DFT results

| Compound | Case | Theory | Remark | Gain ΔNs in sphere-integrated s-state occupation, referenced to the same atom in the defect-free system |
|---|---|---|---|---|
| a-InGaZnO4 (cooling rate 3 K/ps) | Zn atom (with a share of the trapped electrons; neighbours O at 1.89 and 1.95 Å; nearest metal Ga at 2.34 Å; 2.74 Å from the defect) at interstitial H (charge -1; as a hydroxyl; nearest metals Ga at 2.4 Å, Zn at 2.5 Å, Ga at 2.5 Å, Zn at 2.7 Å and Zn at 2.8 Å) | r²SCAN | a learned potential made the glass; it may ionize in a larger cell; metals trap two of the electrons, and in HSE06 such forms are almost never as stable as charge +1; includes a lasting rearrangement of the glass | 0.16 |